{"compound": "H-covered Si(001)-2×1 with rebonded SB steps", "system": "reaction BH3(g) + H* → BH2* + H2(g) (exchange with a surface group; the two bonds swap partners) at a surface Si atom that is rebonded to a step, 4.73 nm² cell", "method": "rev-vdW-DF2//r²SCAN+rVV10", "remark": "not checked against measurements; a higher saddle may lie on the way; other bonds change too; the saddle covers only a later part of the step", "reverse reaction barrier relative to the adsorbed product state [eV]": 0.66}
{"compound": "N-Si2 dangling bond near the polar Al0.25Ga0.75N/Si3N4 interfaces", "system": "1.8 Å into the amorphous Si3N4 from interface 2, the N face, (000-1), of Al0.25Ga0.75N against Si3N4, total charge 0, reaction: among the atoms of N• + H2, a step that breaks N-H and N-H and forms N-Si, N-H and Si-H", "method": "HSE06", "remark": "one path at one site in one model; a more direct path may be much lower; the dangling bond's spin starts on another atom; more than one step, with one saddle converged; the products have a lower arrangement; not checked against measurements", "E_a,rev [eV]": 0.25}
{"compound": "uncovered Ru(0001) surface", "system": "reaction Ta(NMe2)5 → Ta(NMe2)4* + NMe2* (dissociative adsorption), periodic surface cell, 1.01 nm²", "method": "rev-vdW-DF2//r²SCAN+rVV10", "remark": "r2SCAN+rVV10 missed its lab check on barriers; crowded by its periodic images; other bonds change too", "E_a,rev [eV]": 0.57}
{"compound": "silicon dangling bond back-bonded to three silicon atoms near the interface of Al2O3 with Si(001)", "system": "0.9 Å into the Si from interface 1, the upper (001) face of Si against Al2O3, total charge 0, reaction: Si-H → bare Si + H in a nearby bond", "method": "HSE06", "remark": "one path at one site in one model; the atom ends bonded to another, not bare; the products have a lower arrangement; this method missed its lab check", "E_a,rev [eV]": 0.51, "reaction energy ΔE_r (E_FS − E_IS) [eV]": 1.47}
{"compound": "pristine SrO-terminated (001) facet of SrTiO3 in its tetragonal phase", "system": "etch step *OH + *OH → *O + H2O(g) (H2O forming from OH and a neighbouring OH; once the site has reacted with 2 HBr), 1.21 nm^2 surface supercell", "method": "r²SCAN+rVV10", "remark": "not checked against measurements; a higher saddle may lie on the way; the initial surface may have a lower form; the product is barely a minimum; the saddle covers only a later part of the step; the saddle covers only part of the step", "activation energy of the reverse reaction, measured from the adsorbed products [eV]": 0.01}
{"compound": "hydrogen-passivated silicon (110) surface outside the reaction site", "system": "reaction Ge2H6(g) → GeH3* + GeH3* (dissociative adsorption; GeH3 goes to the Si atom and GeH3 to the Ge atom) at two bonded surface atoms (bare Si and bare Ge), periodic surface cell, 1.25 nm²", "method": "RPBE//r²SCAN+rVV10", "remark": "r2SCAN+rVV10 missed its lab check on barriers; other bonds change too; the product isn't quite the equation's", "E_a,rev [eV]": 0.65}
{"compound": "amorphous InGaZnO4 with an OH coverage of 6.9 nm⁻²", "system": "etch step *In + *OH + HF(g) + HF(g) → *In-F + HF(g) + H2O(g) (HF turning OH into H2O, with a second HF as the proton's relay, with its F going to In), 1.16 nm^2 surface supercell", "method": "HSE06-D3(BJ)//r²SCAN+rVV10", "remark": "not checked against measurements; a higher saddle may lie on the way; one patch of a glass that a learned potential made; the saddle covers only a later part of the step; the saddle covers only part of the step; the surface is metastable, as it has a lower form", "activation energy of the reverse reaction, measured from the adsorbed products [eV]": 0.05}
{"compound": "amorphous SiO2 with 4.1 OH/nm²", "system": "reaction O-H* + O-Zr(NMe2)3* → (O)2Zr(NMe2)2* + HNMe2 (later ligand exchange; following O-H* + Zr(NMe2)4 → O-Zr(NMe2)3* + HNMe2; the grafted Zr is bonded to one O of the surface), periodic surface cell, 1.45 nm²", "method": "ωB97M-V//r²SCAN+rVV10", "remark": "r2SCAN+rVV10 missed its lab check on barriers; may be largely strain; one patch of a glass that a learned potential made; other bonds change too", "reverse reaction barrier relative to the adsorbed product state [eV]": 2.05, "overall reaction barrier, maximum energy rise from any state to a subsequent state, including product desorption [eV]": 0.66}
{"compound": "a Si dangling bond (backed by two C and one N) near the interface of nitrided SiO2 on 4H-SiC(11-20)", "system": "0.6 Å into the 4H-SiC from interface 2, total charge 0, reaction: Si• + H2 → Si-H + H", "method": "LC-ωPBE", "remark": "one path at one site in one model; the end was held apart, and is no minimum; a doubtful saddle; no saddle lies above both ends; the same calculation in HSE06 missed its lab check", "E_a,rev [eV]": 0.00}
{"compound": "β-Si3N4(0001) with 6.0 surface NH2 and 6.0 surface NH species per square nanometre", "system": "reaction N-H* + SiMe3(NEt2) → N-SiMe3* + HNEt2 (first ligand exchange), periodic surface cell, 1.50 nm²", "method": "r²SCAN+rVV10", "remark": "this method missed its lab check on barriers; a higher saddle may lie on the way; the by-product is still bonded", "reverse reaction barrier relative to the adsorbed product state [eV]": 0.14}
{"compound": "germanium dangling bond back-bonded to three germanium atoms near the interface of GeO2 with Ge(001)", "system": "1.5 Å into the Ge from interface 2, total charge +1, reaction: Ge-H → bare Ge + H in a nearby bond", "method": "HISS", "remark": "one path at one site in one model; more than one step, with one saddle converged; the products have a lower arrangement; a carrier stays in the bands, so the reacting atoms have another charge; not checked against measurements", "E_a,rev [eV]": 0.56}
{"compound": "oxygen vacancy (V_O) close to the interface between amorphous HfO2 and amorphous In3GaZn2O8", "system": "0.0 Å into the amorphous HfO2 from interface 2, total charge 0, reaction: the O vacancy + H2 → 2 H on its cations", "method": "RPBE", "remark": "one path at one site in one model; may include a change elsewhere in the stack; an end point may not be fully relaxed; not checked against measurements", "E_a,rev [eV]": 0.39}
{"compound": "amorphous HfO2 with an unpassivated surface", "system": "etch step *HfBr2 + HBr(g) → *HfBr2-Br + H (on 1 O) (HBr splitting its H-Br bond; once the site has reacted with 2 HBr), 1.19 nm^2 surface supercell", "method": "r²SCAN+rVV10", "remark": "not checked against measurements; a barrierless path may exist; a higher saddle may lie on the way; one patch of a glass that a learned potential made; other bonds change too; the product isn't quite the equation's", "reverse reaction barrier [eV]": 1.47}
{"compound": "2×1-reconstructed Si(001), otherwise H-terminated", "system": "reaction Ge2H6(g) → GeH3* + GeH3* (dissociative adsorption; GeH3 goes to the Si atom and GeH3 to the As atom) at the two atoms of one dimer (bare Si and bare As), periodic surface cell, 2.36 nm²", "method": "HSE06-D3(BJ)//r²SCAN+rVV10", "remark": "r2SCAN+rVV10 missed its lab check on barriers; its electronic state is in doubt", "E_a,rev [eV]": 0.84}
{"compound": "bare bixbyite In2O3(111) surface", "system": "ligand transfer O* + NbCl5 → O-NbCl4* + Cl*, which hands Cl to a top In atom (originally bonded to 5 O), 1.78 nm^2 surface supercell", "method": "ωB97M-V//r²SCAN+rVV10", "remark": "not checked against measurements; a higher saddle may lie on the way; other bonds change too", "reverse reaction barrier [eV]": 2.22}
{"compound": "intact Hf–O bond near the amorphous HfO2/amorphous In2O3 interface", "system": "2.0 Å into the amorphous HfO2 from interface 1, total charge 0, reaction: Hf-O + H2 → Hf-H + H-O", "method": "HSE06", "remark": "one path at one site in one model; an end point may not be fully relaxed; more than one step, with one saddle converged; the path dips below its end; the products have a lower arrangement; not checked against measurements", "E_a,rev [eV]": 0.46}